First-principles data

Compound, System, Theory, Shortest bond from adsorbate H to surface Pd [Å]
atomic hydrogen on the bare Pd(111) surface, coverage 0.95 per nm², r²SCAN+rVV10, 1.79